First-principles data

Within DFT-HSE06, the neutral v_Mn defect in CuGe2MnY in I-4m2, tetragonal (25 atoms per supercell) is found to have an electronic DOS in a window of about ±0.4 eV centered on the Fermi energy of 0.282 states/eV per atom, a spin polarization near EF of -24.71 %, a net spin magnetization integrated over the cell of 16.47 μ_B and a maximum atom-resolved spin moment of 4.046 μ_B. Within r²SCAN+D3(BJ)-ATM, the Zr_Ti defect (next to 8 Al, 1 Ta and 3 Ti) in Al6TaTi5 in Cmmm, orthorhombic (1 out of 15) is found to have an electronic DOS in a window of about ±0.4 eV centered on the Fermi energy of 0.697 states/eV per atom. Within optB88-vdW, the Sb_Ge defect in dinickel germanide in P6_3/mmc, hexagonal (1 out of 12) is found to have an electronic DOS in a window of about ±0.4 eV centered on the Fermi energy of 0.574 states/eV per atom. Within HSE12, Al4Ni2TaTi in Pmm2, orthorhombic is found to have an electronic DOS in a window of about ±0.4 eV centered on the Fermi energy of 0.360 states/eV per atom. Within DFT (LDA), trivanadium tetrasulfide in P6_3/m, hexagonal is found to have an electronic DOS in a window of about ±0.4 eV centered on the Fermi energy of 0.603 states/eV per atom. The neutral v_Pt defect in Co4PtTi in F-43m, cubic (24 atoms per supercell) was studied in r²SCAN+rVV10 (remark: doubtful), where its electronic DOS in a window of about ±0.4 eV centered on the Fermi energy equals 0.902 states/eV per atom, its spin polarization near EF equals -55.99 %, its net spin magnetization integrated over the cell equals 23.99 μ_B and its maximum atom-resolved spin moment equals 1.848 μ_B. Within WC, the neutral Ni_Pt defect (site 1 of 3) in Cu6NiPt5 in Immm, orthorhombic (36 atoms per supercell) is found to have an electronic DOS in a window of about ±0.4 eV centered on the Fermi energy of 1.277 states/eV per atom. The neutral Cu_i defect in C5NbSi3W in P3m1, trigonal (40 atoms per supercell) was studied in DFT-PBEsol (remark: doubtful: the cells may differ in a second way, such as a distortion that only some of them made, so their differences needn't come from the stated change), where its electronic DOS in a window of about ±0.4 eV centered on the Fermi energy equals 0.230 states/eV per atom. Within DFT (LDA), the Si_C defect in AlCTi3 in Cmcm, orthorhombic (1 out of 6) is found to have an electronic DOS in a window of about ±0.4 eV centered on the Fermi energy of 0.720 states/eV per atom. Within r²SCAN+SOC, the Lu_La defect in AuBi2La in P4/nmm, tetragonal (1 out of 8) is found to have an electronic DOS in a window of about ±0.4 eV centered on the Fermi energy of 0.355 states/eV per atom. The neutral v_Ru defect (site 1 of 2) in PdRu4Ti5 in P4/mmm, tetragonal (40 atoms per supercell) was studied in DFT-r2SCAN, where its electronic DOS in a window of about ±0.4 eV centered on the Fermi energy equals 0.650 states/eV per atom. Within HSE03, the C_B defect in BPt3 in P222_1, orthorhombic (1 out of 8) is found to have an electronic DOS in a window of about ±0.4 eV centered on the Fermi energy of 0.357 states/eV per atom. Within DFT-PBEsol, the Au_Ni defect (next to 4 Fe, 4 Ni and 4 Pt) in Fe2MnNi5Pt2 in P4/mmm, tetragonal (10% Au-doped) is found to have an electronic DOS in a window of about ±0.4 eV centered on the Fermi energy of 1.214 states/eV per atom, a spin polarization near EF of -22.35 %, a net spin magnetization integrated over the cell of 22.97 μ_B and a maximum atom-resolved spin moment of 3.142 μ_B. Within DFT-r2SCAN, Zr5GaSn2 in C2/c is found to have an electronic DOS in a window of about ±0.4 eV centered on the Fermi energy of 0.884 states/eV per atom. La substituting for Y (next to 3 N) in Y8CN3 in R-3m (1 in 32) was studied in HSE12s, where its electronic DOS in a window of about ±0.4 eV centered on the Fermi energy equals 0.557 states/eV per atom. Within r²SCAN+D3(BJ)-ATM, the neutral v_Pt defect (site 1 of 5) in HfMgPt14 in P4/mmm, tetragonal (32 atoms per supercell) is found to have an electronic DOS in a window of about ±0.4 eV centered on the Fermi energy of 1.000 states/eV per atom.